{"compound": "InAs (100)/C49-TiSi2 interface", "method": "DFT-r2SCAN", "interfacial energy [J/m2]": 0.37}